We ran SevenNet-0 (machine-learned potential) on TaP (tantalum phosphide) (#63) (+1% biaxial strain in the (001) plane) (remark: doubtful: it relaxed to a cell whose proportions differ from the given one's by over 8%) and found that its volume is 15 Å³ per atom. When Pd<sub>4</sub>Ag<sub>2</sub>ZnCd (#123) is calculated with DFT (r2SCAN), the density is 10.78 g/cm³, the mean distance to the nearest neighbour is 2.722 Å, the lattice constant a is 4.259 Å, the lattice constant c is 6.960 Å and the mean distance from the Cd site to its 12 nearest neighbours is 2.799 Å.